Calculated properties

interstitial F segregated to the (114)[1-10] STGB of C11b-structured MoSi$_{2}$ (solute coverage of one atom per 0.81 nm²) was studied in r2SCAN (remark: not checked against measurements), where its ΔE$_{seg}$ for the preferred segregation site, vs an interstitial site in bulk MoSi$_{2}$ (<0 = bound) equals -3.43 eV.

Within r2SCAN, interstitial C at the coincidence interface of tetragonal MoSi2(110) with Ti(0001) (one impurity atom per 0.71 nm² at the lowest-energy interstitial site, commensurate at 4:9 surface unit cells, relative rotation 0.1°, Ti slab under 2.8% and 2.5% strain) (remark: not checked against measurements; an idealized interface, with no sites tried inside the Ti) is found to have a segregation energy referenced to an interstitial site in bulk MoSi$_{2}$ (negative values favor segregation) of -5.36 eV.

interstitial H at the coincidence interface of tetragonal MoSi2(110) with Si-terminated 3C-SiC(111) (one solute atom per 0.71 nm², matched at 4:9 surface cells, rotated by 0.1°, SiC strained by -2% and -2.3%) was studied in PBEsol (remark: not checked against measurements; an idealized interface, with no sites tried inside the SiC), where its ΔE$_{seg}$ for the preferred segregation site, vs an interstitial site in bulk MoSi$_{2}$ (<0 = bound) equals -1.21 eV.